Computed values

When CdZnSe2 (Pmc2_1, No. 26) is calculated with HSE06, the density is 5.373 g/cm³, the average nearest-neighbor distance ⟨dNN⟩ is 2.516 angstrom, the lattice parameter a is 4.163 angstrom, the b lattice parameter is 7.276 angstrom, the cell parameter along the c axis is 6.852 angstrom and the average distance from the Cd site to its 4 nearest neighbors is 2.651 angstrom.
When YScIn2N4 (I-4m2, No. 119) is calculated with LDA, the conduction-band effective mass is 0.22 m₀.